{"compound": "C11H20N2O3", "space_group": "P1", "method": "HSE06+D3(BJ)", "remark": "doubtful", "hole effective mass (harmonic mean over directions) [m₀]": 3.962}
{"compound": "Bi2YS4I", "space_group": "C2/m", "method": "DFT-PBEsol", "remark": "doubtful", "hole effective mass (harmonic mean over directions) [m₀]": 0.750}
{"compound": "CuSTeY", "space_group": "P2_1/c", "system": "shear strain of +0.75% between the [010] and [100] directions", "method": "DFT-PBEsol", "hole effective mass (harmonic mean over directions) [m₀]": 0.422, "E_strain [meV atom⁻¹]": 0.144, "shear stress [GPa]": 0.297}
{"compound": "cubic BaO3Zr", "space_group": "Pm-3m", "system": "-3% biaxial (110) strain at constant perpendicular cell length", "method": "DFT-PBEsol", "hole effective mass (harmonic mean over directions) [m₀]": 1.211, "E_strain [meV atom⁻¹]": 34.76, "mean biaxial stress (tension positive) [GPa]": -13.66}
{"compound": "CsInMo2O8", "space_group": "P-3m1", "system": "uniaxial strain ∥ [11-20]: +2.4%, transverse dimensions constant", "method": "DFT-r2SCAN", "remark": "doubtful", "hole effective mass (harmonic mean over directions) [m₀]": 3.500}
{"compound": "C20H10Br8O4", "space_group": "P-1", "method": "rVV10", "hole effective mass (harmonic mean over directions) [m₀]": 2.124, "polycrystalline shear modulus in the Voigt-Reuss-Hill approximation [GPa]": 5.93, "Young's modulus (Voigt–Reuss–Hill average) [GPa]": 15.60, "ν_H": 0.315}
{"compound": "C6H6Al2F2O4", "space_group": "P-1", "method": "DFT (LDA)", "remark": "doubtful", "hole effective mass (harmonic mean over directions) [m₀]": 2.026}
{"compound": "Al4As3In2P3", "space_group": "P3m1", "system": "+1.5% biaxial (0001) strain at constant perpendicular cell length", "method": "DFT-r2SCAN", "hole effective mass (harmonic mean over directions) [m₀]": 0.288, "E_strain [meV atom⁻¹]": 5.837, "mean biaxial stress (tension positive) [GPa]": 2.605}
{"compound": "C3H3N7O3", "space_group": "P-1", "system": "biaxial ε_∥ = +1.6%, (100) plane", "method": "rVV10", "remark": "doubtful", "hole effective mass (harmonic mean over directions) [m₀]": 4.024}
{"compound": "ordered CuI0.75Cl0.25", "space_group": "P-43m", "system": "-1.5% biaxial (001) strain at constant perpendicular cell length", "method": "DFT-PBEsol", "hole effective mass (harmonic mean over directions) [m₀]": 0.421, "E_strain [meV atom⁻¹]": 4.199, "mean biaxial stress (tension positive) [GPa]": -1.732}
{"compound": "AgKO2", "space_group": "C2/m", "method": "vdW-DF2", "remark": "doubtful", "hole effective mass (harmonic mean over directions) [m₀]": 2.022}
{"compound": "AuCrS2", "space_group": "P2/c", "method": "DFT-r2SCAN", "remark": "not the ground state", "hole effective mass (harmonic mean over directions) [m₀]": 0.417, "polycrystalline shear modulus in the Voigt-Reuss-Hill approximation [GPa]": 36.36, "Young's modulus (Voigt–Reuss–Hill average) [GPa]": 95.89, "largest local magnetic moment (spin contribution) [μ_B]": 2.885, "ν_H": 0.319, "aggregate compressional wave velocity V_P [km/s]": 4.445}
{"compound": "Bi2O5S", "space_group": "P1", "method": "rMS-RPBEl", "hole effective mass (harmonic mean over directions) [m₀]": 0.874}
{"compound": "AgAlO2", "space_group": "P6_3/mmc", "system": "shear strain of +4.5% between the [0001] and [11-20] directions", "method": "GLLB-SC", "remark": "doubtful", "hole effective mass (harmonic mean over directions) [m₀]": 6.534}
{"compound": "As2STe2", "space_group": "P2/m", "method": "r2SCAN+D4", "hole effective mass (harmonic mean over directions) [m₀]": 0.339}
{"compound": "Al2InN4Sc", "space_group": "I-4m2", "system": "using the YScAl2N4 cell parameters", "method": "optB86b-vdW", "hole effective mass (harmonic mean over directions) [m₀]": 0.386}